First-principles data

[LDA on r2SCAN+rVV10 geometries] free-standing ZrO₂ slab (parent phase: polar orthorhombic Pca21, orientation: (100), cation layers: 6), polar axis c, 1×2 cell, bare, doped with 1 N for O and 1 F for O per 51 Å² cell, dopants in the second cation layer (remark: not checked against measurements; the doped film is only metastable): solution energy of N taking up HF and NH₃ and giving off H₂O = 1.673 eV per N, change in the vacuum level difference across the slab relative to the undoped slab (surface closer to the dopants minus surface farther away) = -0.30 eV
[LAK with a full core hole on r2SCAN geometries] amorphous In-Ga-Zn-O (In:Ga:Zn = 5:1:6), O atom (of a hydroxyl; neighbours In at 2.23 Å (which has 6 O), In at 2.30 Å (6 O), In at 2.48 Å (6 O); H at 0.974 Å; 0.97 Å from the defect) at interstitial H (charge +1; as a hydroxyl; nearest metals In at 2.6 Å, Zn at 2.7 Å, In at 2.8 Å, In at 2.8 Å and Ga at 2.9 Å) (remark: such values missed their lab check; a learned potential made the glass): defect-induced shift of the same atom's O K-edge onset = 2.13 eV, defect-induced shift of the same atom's O K-edge absorption centroid = 0.84 eV
[r2SCAN] amorphous InZnO_x (In/Zn = 1/5), O atom (bonded to 1 In and 3 Zn; 3.30 Å from the defect) at interstitial H (charge -1; as H on metal; nearest metals In at 1.8 Å, Zn at 2.7 Å, In at 2.8 Å, Zn at 2.9 Å and Zn at 2.9 Å) (remark: such values missed their lab check; a learned potential made the glass; usually not the lowest form at this charge; includes a lasting rearrangement of the glass): ¹⁷O quadrupolar coupling constant C_Q = -1.64 MHz, quadrupole asymmetry parameter η = 0.62
[r2SCAN+rVV10] capacitor at V = 0 (film: wurtzite Al₀.₆₇Sc₀.₃₃N (0001), both electrodes: TiN (111) with Ti termination), 8 cation planes thick, ordered alloy with zigzag chains of the rarer cation, rock-salt TiN strained to fit the film, abrupt single-domain model, with 1/3 N removed and 1/3 O added for each outermost cation at its top interface, polarized toward the top interface (remark: not checked against measurements): bulk value of the average out-of-plane cation–anion polar shift = 0.50 Å
[HSE06] amorphous In2O3 (in cells of 150 atoms) (remark: a learned potential made the glass): In weight in the highest occupied state = 6 %, O weight in the highest occupied state = 94 %
[rev-vdW-DF2] Al(CH₃)₂ on CO-covered, Al-terminated RuAl(100) (CO coverage 11.2 nm⁻²), 1.07 nm² surface supercell (remark: the layer rearranges into a higher form than its reference, and a lower one may exist; an adsorbed state may be short-lived): shortest bond from adsorbate Al to surface Al = 3.16 Å, d_max(Al-C) within the adsorbate = 1.97 Å, d_max(C-H) within the adsorbate = 1.10 Å
[r2SCAN molecular dynamics] β-Si₃N₄(0001) with 6.0 F per nm² alongside 6.0 NH per nm², recoil ejection of SiF from the surface, kick 50° from the outward normal at a random open azimuth to the group SiF as a whole, which has 3 Si-N bonds to the surface and whose Si lies 1.28 Å below the highest atom, 1.50 nm² cell at 0 K, one trajectory after a recoil of 27.73 eV: potential energy gain after 89.52 fs = 17.54 eV
[LAK with a full core hole on r2SCAN geometries] amorphous InGaZnO4 (cooled at 3 K/ps), O atom (neighbours Ga at 1.88 Å (which has 4 O), Ga at 1.88 Å (5 O), In at 2.07 Å (5 O); 3.93 Å from the defect) at an O vacancy (charge 0; the missing O was bonded to 2 In, 1 Ga and 1 Zn; nearest metals Zn at 1.5 Å, In at 1.9 Å, Ga at 2.1 Å, In at 3.0 Å and Ga at 3.6 Å) (remark: such values missed their lab check; a learned potential made the glass; includes a lasting rearrangement of the glass): defect-induced shift of the same atom's O K-edge onset = 0.23 eV, defect-induced shift of the same atom's O K-edge absorption centroid = -0.04 eV